Simulation summary

crystal & symmetry & system & theory & remark & result \\
\hline
initially bare Si(100), with buckled dimers (p(2×2)), after adding 13.5 F per nm² & - & one impact of a neutral 35 eV Ar atom, incident along the normal, aimed at a point 0.1 Å from the highest Si atom, on a line that passes 1.30 Å from F 0.8 Å above the top and 1.50 Å from F 0.6 Å above the top, slab at 0 K, depths below the host's highest atom, negative above it & r²SCAN molecular dynamics & one trajectory, not a mean & nearest-neighbor distance d$_{NN}$ of the projectile at 1 fs 3.23 Å; nearest-neighbor distance d$_{NN}$ of the projectile at 6 fs 2.65 Å; nearest-neighbor distance d$_{NN}$ of the projectile at 11 fs 2.13 Å; nearest-neighbor distance d$_{NN}$ of the projectile at 16.4 fs 1.77 Å; nearest-neighbor distance d$_{NN}$ of the projectile at 21.8 fs 1.46 Å; nearest-neighbor distance d$_{NN}$ of the projectile at 27.8 fs 1.80 Å \\
ClF$_3$ on a-HfO$_2$ with 6.7 F per nm² & - & coverage 0.84 per nm², reacted: split into F2Cl (on Hf) and F (on Hf), 1 Cl-F bond opened & rev-vdW-DF2//r²SCAN+rVV10 & not checked against measurements; one small patch, and a learned potential made the glass; the surface is metastable, as it has a lower form; other products may be lower & reaction energy for chemisorption from the gas, with reaction at the surface (negative = exothermic) -2.29 eV \\
gas-phase protolytic ligand exchange between RhCl₃ and HN(CH₃)₂ forming Rh(N(CH₃)₂)Cl₂ and HCl & - & - & ωB97X-D3(BJ) & a ground state's spin is unsure & entropy change from separated reactants to the triplet-path TS at 298 K and 1 bar -159.2 J/(mol K); ΔZPVE from separated reactants to the transition state on the triplet PES -8.9 kJ/mol \\
BN & P6$_3$mc, No. 186 & B4 structure, fully relaxed (pure) shear in the (0001)[2-1-10] system & PBEsol & not checked against measurements & engineering shear strain γ$_m$ corresponding to the stress maximum 29.8 % \\
SiBr$_3$Cl adsorbed on the Si-terminated HfSi(210) surface (b < c < a) & - & - & r²SCAN+rVV10//rev-vdW-DF2 & the same calculation in rev-vdW-DF2 missed its lab check & ΔE$_{ads}$ (negative for stable adsorption) -0.87 eV; formation energy referenced to gas-phase HCl, SiH$_4$, HBr and H$_2$ -4.04 eV \\
adsorbate-free Ge(100) with buckled Ge-Ge dimers in a p(2×2) arrangement & - & O atom (bonded to 2 O) of intact adsorbed O3, adsorbate coverage of 0.78 per nm² & r²SCAN on r²SCAN+rVV10 geometries & at best metastable, as a reacted form is lower; less sure, as electrons probably drifted into a level that the hole pulls down & net Bader charge of the core-ionized oxygen atom, core-hole charge included -0.01 e; change in adsorbate Bader electron population from the ground state to the core-hole state (overestimates electron transfer) 0.57 \\
Pt(CH3)2(CO)2 adsorbed on Si-terminated PtSi(011) (axes b < a < c) precovered with 3.8 CH3 per nm² & - & periodic surface cell of 1.58 square nanometres & rev-vdW-DF2 & - & q$_{ads}$ (Bader) -1.00 e; work function shift upon adsorption 0.28 eV; highest harmonic wavenumber of the adsorbate 3054 cm^-1 \\
rhombohedral Bi$_2$Te$_3$ & - & rhenium-for-bismuth substitution (ReBi), dopant-favourable growth limit, (Δμ_Re, Δμ_Bi) = (0, -0.3) eV with respect to the elements & r²SCAN+rVV10 with HSE06 band edges & the defect may not keep this charge in a larger cell; not checked against measurements & charge-state +3 formation energy (E$_F$ at the VB maximum) 2.13 eV; charge-state +2 formation energy (E$_F$ at the VB maximum) 1.81 eV \\
a-InGaZnO (In:Ga:Zn = 4:1:1) & - & In atom (with a share of the trapped electrons; neighbours O at 2.11, 2.16, 2.36, 2.38 and 2.50 Å; nearest metal In at 2.90 Å; 2.1 Å from the defect) at an O vacancy (charge 0; the missing O was bonded to 3 In; nearest metals In at 1.7 Å, In at 2.1 Å, In at 2.5 Å, In at 3.1 Å and In at 3.1 Å) & r²SCAN ΔSCF & not checked against measurements; a learned potential made the glass; it may ionize in a larger cell & ΔBE(In 3d) relative to the In mean in the defect-free film -0.23 eV \\
monoclinic HfO2(001) on amorphous SiO2 & - & O atom (bonded to 1 O at 1.44 Å and 2 Hf at 2.05 to 2.65 Å; 3.1 Å from the defect's centre; 0.3 Å into the monoclinic HfO2 from the interface) at Y on Hf's site (charge +1; 1.0 Å into the monoclinic HfO2 from the interface) in a stack & r²SCAN ΔSCF on HSE06 geometries & atoms' shifts narrowly missed their lab check; one small model of the interface; a final state kept from drawing electrons into an empty level & O 1s core-level shift (CLS) referenced to the mean binding energy within the m-HfO$_2$ in the absence of the defect 2.72 eV \\
O vacancy near where SiO$_2$ meets the (1-100) face of 4H-SiC & - & 2-coordinated site (all Si) in amorphous SiO$_2$, 0.4 Å away from interface 1 & r2SCAN & one site in one model; one charge is only metastable; its rebonding leaves an atom further out short of a bond; involves a charge that breaks a bond of the interface's own; the same calculation in HSE06 missed its lab check & trap energy E$_T$ − E$_V$ for the -1/-2 transition, with E$_V$ of 4H-SiC 2.84 eV \\
InAl$_3$As$_4$ & P-43m, No. 215 & fluorine-for-arsenic substitution (FAs), ordered alloy & HSE06 & a charge may not be stable; a further charge may be stable & lowest value of q among the stable charge states -2 e \\
3C-SiC & - & zinc-for-silicon substitution (ZnSi), 3C polytype, charge +1, spin 3/2, about Td symmetry, nucleus: Si with 4 C at 1.88 to 1.89 Å, 4.64 Å from the atom with the most spin, mean of 12 alike & HSE06 & - & local spin population from Voronoi analysis 0.004 electrons; atomic p spin population ρ$_p$ (PAW sphere) 0.002 electrons; d-orbital spin population in the atom's PAW sphere 0.001 electrons \\
amorphous InZnO_x (In/Zn = 2/1) & - & O atom (bonded to 2 In and 2 Zn; to 3 In and 1 Zn without the defect; 3.22 Å from the defect) at interstitial H (charge -1; as a hydroxyl; nearest metals Zn at 2.5 Å, In at 2.6 Å, In at 2.6 Å, Zn at 2.7 Å and In at 2.9 Å) & r2SCAN & such values missed their lab check; a learned potential made the glass; it may ionize in a larger cell; metals trap two of the electrons, and in HSE06 such forms are almost never as stable as charge +1; includes a lasting rearrangement of the glass & ¹⁷O C_Q 2.52 MHz; η (EFG) 0.87 \\
single In adatom at a close-packed step on vicinal Cu(100) & - & - & transition-state theory on PBEsol with r²SCAN+rVV10's prefactor & the same calculation in r2SCAN+rVV10 missed its lab check on barriers & adatom jump rate per path on the terrace at 25 °C 5.5e+07 s⁻¹; adatom jump rate per path on the terrace at 100 °C 4.6e+08 s⁻¹; adatom jump rate per path on the terrace at 250 °C 5.1e+09 s⁻¹; adatom jump rate per path on the terrace at 400 °C 1.9e+10 s⁻¹ \\
RuSi & Pm-3m & in biaxial tension in (110), equal strains in the plane, free along its normal & r2SCAN & run without spin, though a magnetic state lies lower at the highest stress & lowest Christoffel eigenvalue ρv² over all propagation directions (4% biaxial strain) 57.6 GPa \\
α-cristobalite SiO2(101) with 4.9 single silanols per nm² & - & etch step (*O)3SiF + HCl(g) + NH3(g) → (*O)2SiClF + *OH + NH3(g) (HCl breaking the Si-O back bond, with NH3 as the proton's relay), 1.63 nm² cell & rev-vdW-DF2//r²SCAN+rVV10 & not checked against measurements & reaction energy from separated reactants to separated products 0.72 eV; reaction energy from separated reactants to separated products at the most favorable site found 0.11 eV \\
AlN & - & sulfur–vacancy complex (SN–VAl), charge 0, spin 1, about Cs symmetry, nucleus: N with 3 Al at 1.88 to 1.89 Å, with the most spin, mean of 2 alike & PBEsol on HSE06 geometries & - & a$_{iso}$(¹⁴N) 10.8 MHz; ¹⁴N anisotropic hyperfine constant b (A∥ = a + 2b) 15.5 MHz; C$_Q$(¹⁴N) 4.43 MHz; local spin population from Voronoi analysis 0.689 electrons \\
NiCp2 adsorbed on Ni/Si-terminated NiSi(111) precovered with 5.2 Cl per nm² & - & periodic surface cell of 1.54 square nanometres & RPBE//rev-vdW-DF2 & the same calculation in rev-vdW-DF2 missed its lab check on clean surfaces; the layer rearranges into a higher form than its reference, and a lower one may exist; the search may have missed a lower arrangement of the layer & ΔE$_{ads}$ (negative for stable adsorption) 0.48 eV; coverage-induced change in adsorption energy from the clean surface (positive if weaker) 1.15 eV \\
individual Bi adatom at the Hf(0001) B-step with triangular microfacets & - & - & transition-state theory on PBEsol & the same calculation in r2SCAN+rVV10 missed its lab check on barriers & ledge-diffusion hop rate per path along the step bottom at 25 °C 2.9e+07 s⁻¹; ledge-diffusion hop rate per path along the step bottom at 100 °C 2.5e+08 s⁻¹; ledge-diffusion hop rate per path along the step bottom at 250 °C 2.9e+09 s⁻¹; ledge-diffusion hop rate per path along the step bottom at 400 °C 1.1e+10 s⁻¹ \\
monoclinic ZrO2 & P21/c & Cl on O's site next to Hf on Zr's site, charge 0, spin 1/2, on the O site with 3 Zr at a mean 2.09 Å, about C1 symmetry, nucleus: Zr with 7 O at 2.06 to 2.29 Å, 3.12 Å from the atom with the most spin & HSE06 & hardly checked against measurements for such a metal; the orbital term is left out, and may be large; the isotropic part lacks core polarization & anisotropic component (A∥ − A$_{iso}$)/2 of the ⁹¹Zr hyperfine tensor -6.70 MHz \\
aqueous cleavage of the Si-Ge bond of Si(OH)2-Ge on an edge of a ten-atom cage cut from silicon and capped with H, as on a (100) face, with Si elsewhere (a cluster model of SiGe) by HF2⁻ & - & 3 extra explicit H2O, [etchant] = 1 M, associative pathway & ωB97M-V/C-PCM//B3LYP-D4 & this method missed its lab check; ωB97M-V's barriers for Ge and SiGe are far above those from measured etch rates & effective activation Gibbs energy at 25 °C (maximum rise above the lowest preceding minimum, reactants included) 41.0 kJ/mol; log10 of the pseudo-first-order Eyring rate constant per bond in s⁻¹ at 25 °C and 1 mol/L etchant 5.6 \\
t-HfO$_2$:La (P42/nmc) with 6.25% La on the cation sublattice and 1.56% charge-compensating V_O on the O sublattice & - & -3% biaxial strain relative to the polar phase's (001) plane, lowest-energy orientation for this phase, one Hf$_{30}$La$_2$O$_{63}$ SQS cell & LDA & the same calculation in r2SCAN+rVV10 missed its lab check; the tetragonal cell is distorted, and is tetragonal only on average & energy relative to the polar orthorhombic Pca2_1 film 18.2 meV per formula unit \\
GaN & - & iron–phosphorus complex (FeGa–PN), energetically preferred configuration in each charge state & HSE06 & not checked against measurements & lowest principal value of the force dipole tensor at defect charge q = 0 (positive when it dilates the crystal) 16.7 eV; P$_2$ (q = 0), elastic dipole tensor eigenvalue with P$_1$ ≤ P$_2$ ≤ P$_3$ (positive for expansion) 19.0 eV; largest principal value of the elastic dipole tensor in charge state 0 (positive for lattice expansion) 19.0 eV \\